According to PBEsol+D3(BJ), Mg2SrSb2O8 (R-3, #148) has an atomic volume of 13 Å3/atom.

According to TM, Al3HgZn2Sc6 (Cmmm, #65) (remark: doubtful: the cell isn't fully relaxed) has an atomic volume of 19 Å3/atom.